Simulation summary

HSE06 on r2SCAN geometries gives a Ga atom (bonded to 4 O; 3.72 Å from the defect) at interstitial H (charge -1; as H on metal; nearest metals In at 1.8 Å, In at 2.0 Å, Ga at 3.1 Å, Ga at 3.5 Å and Ga at 3.7 Å) in amorphous In-Ga oxide (In:Ga = 1:1) (remark: such values missed their lab check; a learned potential made the glass; usually not the lowest form at this charge) a NQCC C_Q for Ga-71 of -15.1 MHz.
harmonic transition-state theory on r2SCAN+rVV10//rev-vdW-DF2 gives the elementary step HCOOH* → COOH* + H* on EtCp-covered Rh(111) (1.9 EtCp nm⁻²) (1.57 nm² cell) (remark: the same calculation in rev-vdW-DF2 missed its lab check on clean surfaces' barriers; any barrier to entering the layer is left out; the slab's lower magnetic state isn't used) a log10 of the reactive sticking coefficient at 300 °C, neglecting site blocking by the layer of -0.3.
rev-vdW-DF2//r2SCAN+rVV10 predicts that the reaction Co(NMe3)* + NMe3(g) → Co(NMe3)2* at the added Co atom (originally bonded to 4 Cl) on CoCl2(10-14) with one added CoCl2 unit (1.49 nm² cell) (remark: not checked against measurements) has a ΔE_rxn for the ligand-uptake step of -0.42 eV.
r2SCAN+rVV10 predicts that the band of the Hf-O stretch of OH bonded to two Hf (one mode per cell) at the reacting site after the step O-H* + MoOCl4 → O-MoOCl3* + HCl on (-111) facet of monoclinic HfO2 hydroxylated to 2.3 terminal and 2.3 bridging OH sites per nm² (1.3 nm² cell) (remark: such values missed their lab check in r2SCAN+rVV10; other bonds also changed, which the equation doesn't show; the product may have lower forms; less sure, as it couples to atoms that were held) has a harmonic wavenumber of 534 1/cm.
DD-RSH-CAM gives Cr at an interstitial site (Cr_{i}) in MgZn7Se8 (F-43m) (an ordered alloy) (remark: a lower state may be missing; this method missed its lab check on levels) a zero-phonon line (ZPL) for electron capture at q = +2 of 1.69 eV, a relaxation energy for electron capture in charge state +2 of 0.42 eV, a peak emission energy Eem for electron capture at charge +2 (if radiative) of 1.27 eV and a spectral width of the emission at room temperature (e⁻ capture, initial q = +2) of 0.36 eV.
HSE06 on r2SCAN+rVV10 geometries gives Gd-doped monoclinic Hf0.5Zr0.5O2 (P21/c) with Gd on 12.5% of cation sites and charge-compensating vacancies on 3.12% of O sites (clamped to the polar phase's (001) plane at 0% biaxial strain, in its own lowest orientation, one quasi-random Hf14Zr14Gd4O62 cell) (remark: not checked against measurements; 4f levels left out) an offset of the highest occupied level from that of the polar Pca2_1 film, aligned at the anions of -0.05 eV and a CBM relative to the polar Pca21 film's CBM, anion-aligned of -0.13 eV.
HSE06 on r2SCAN geometries predicts that amorphous La2Si2O7 with one added Ir atom (charge +2, Fermi level at mid-gap, mean over cells' lowest sites) (remark: not checked against measurements; a learned potential made the glass) has a solution energy relative to a free Ir atom of -3.29 eV.
LAK with a full core hole on r2SCAN geometries predicts that an O atom (of a hydroxyl; neighbours Ga at 1.87 Å (which has 4 O), Ga at 1.89 Å (5 O); H at 1.016 Å; 1.02 Å from the defect) at interstitial H (charge +1; as a hydroxyl; nearest metals Ga at 2.3 Å, Ga at 2.6 Å, In at 2.7 Å, Ga at 2.8 Å and In at 3.0 Å) in amorphous mixed oxide of indium, gallium and zinc in the atomic proportions 1:2:1 (remark: such values missed their lab check; a learned potential made the glass) has an O K-edge XANES onset shift (same atom, with defect minus without) of 1.84 eV and an E_centroid(with defect) − E_centroid(without defect) for the same atom's O K-edge absorption of 1.11 eV.
r2SCAN+rVV10 gives the reaction Sr-O + H2 → Sr-H + H-O of one molecule with one Sr-O bond in amorphous SrTiO3 (at one 2.36 Å bond picked as typical, with the attacked Sr bonded to 8 O, and the leaving O to 1 Ti and 3 Sr at angles of 102°, 110° and 118° to the bond) (remark: a learned potential made the glass) a ΔE_ZPE (free gas + empty glass → pre-reactive complex) of 0.13 eV.
HSE06 (relaxed in HSE06) gives Cl on O's site in amorphous InGaZnO4 (cooled at 270 K/ps) (at an O site originally bonded to Ga at 1.90 Å, Ga at 2.04 Å, In at 2.12 Å, In at 2.30 Å) (remark: a learned potential made the glass; not checked against measurements; one site in one model; includes a lasting rearrangement of the glass) a Fermi level, counted upwards from the conduction band minimum, at which the ion takes two electrons and parts into a neutral O vacancy and a distant ion (charge +1) of 0.26 eV.
rev-vdW-DF2//r2SCAN+rVV10 predicts that the reaction 1/2 S2(g) → S(surface) on silicon (100) surface, initially bare with p(2×2) buckled dimers, with 3.4 × 10¹⁴ S atoms/cm² adsorbed (1.18 nm² cell) (remark: r2SCAN+rVV10 missed its lab check on metals; a rebuilt layer, which a real surface needn't reach) has an integral reaction energy at this coverage, averaged from zero coverage of -2.34 eV and an avg. reaction energy, initial coverage 1.7 nm⁻², final coverage as stated of -2.35 eV.
r2SCAN gives a Zr-on-Ga substitution (Zr_{Ga}) in GaAs (in its lowest form at each charge) an isotropic elastic dipole in charge state +1 with the Fermi level at the VBM (positive for lattice expansion) of 6.8 eV.